{"compound": "La6S5Se", "space_group": "C2/m", "method": "r²SCAN+rVV10", "formation energy [eV/atom]": -2.43}
{"compound": "Sc2HfZr intermetallic", "space_group": "R3m", "method": "r2SCAN meta-GGA", "formation energy [eV/atom]": 0.06}
{"compound": "Y5Sc4Rh4", "space_group": "I4/m", "method": "r2SCAN meta-GGA", "formation energy [eV/atom]": -0.61}
{"compound": "Ni5PtAl6 intermetallic", "space_group": "Cmmm", "method": "r2SCAN meta-GGA", "formation energy [eV/atom]": -0.73}
{"compound": "cubic CaMn7O12", "method": "r²SCAN+U", "formation energy [eV/atom]": -2.16}
{"compound": "(C8H6O4)(C4H4N2)", "space_group": "P-1", "method": "r²SCAN+rVV10", "formation energy [eV/atom]": -0.30}
{"compound": "FrK2Au3Bi2 intermetallic", "space_group": "R-3m", "method": "r²SCAN+rVV10", "formation energy [eV/atom]": -0.42}
{"compound": "lanthanum zinc germanide LaZn2Ge2", "space_group": "I4/mmm", "method": "r2SCAN meta-GGA", "formation energy [eV/atom]": -0.52}
{"compound": "F6HSnTl", "space_group": "P1", "method": "r2SCAN meta-GGA", "formation energy [eV/atom]": -2.31}
{"compound": "YMg5Ni", "space_group": "Cmcm", "method": "r2SCAN meta-GGA", "formation energy [eV/atom]": -0.13}
{"compound": "lead manganese aluminum sulfide Pb2MnAlS5", "space_group": "Cmc2_1", "method": "r2SCAN meta-GGA", "formation energy [eV/atom]": -0.88}
{"compound": "HfZrCu4Al2 intermetallic", "space_group": "P-6m2", "method": "r2SCAN meta-GGA", "formation energy [eV/atom]": -0.38}